Calculated properties

According to r2SCAN meta-GGA, a (101)-oriented LaOPZn surface [P4/nmm] (7.3 Å film) has a calculated energy band gap of 1.44 eV. As measured, bulk LaOPZn (P4/nmm) has a band gap of 1.5 eV (approximate).